An O atom (neighbours Zn at 1.96 Å (which has 4 O), Zn at 2.02 Å (4 O), Zn at 2.06 Å (4 O), In at 2.22 Å (5 O)) in amorphous InGaZnO4 (cooled at 270 K/ps) (defect-free, quenched sample 6) was studied in r²SCAN (remark: not checked against measurements; a learned potential made the glass), where its O 1s binding energy shift in the initial-state approximation, relative to the O mean in the pristine film equals 0.40 eV.

A Si atom (in Cl5Si2; bonded to 3 Cl and Si) of reacted Si2Cl6 (split into Cl5Si2 (on O) and Cl (on Si)) on dried amorphous SiO2, with strained, exposed Si and 1.4 free OH per nm² (coverage 0.69 per nm²) was studied in r2SCAN ΔSCF on r2SCAN+rVV10 geometries (remark: its lab check passed, but had no case like this; one small patch, and a learned potential made the glass; the surface is metastable, as it has a lower form; other products may be lower), where its binding energy E_b of the silicon 2p3/2 level with respect to the vacuum level of the surface without adsorbates (calibrated to one measured line) equals 108.70 eV, its XPS chemical shift of Si 2p3/2 from the substrate component equals -0.11 eV, its Si 2p3/2 XPS shift due to initial-state effects, measured from the substrate's own peak equals 0.60 eV and its Si 2p3/2 final-state shift vs. the substrate line equals -0.71 eV.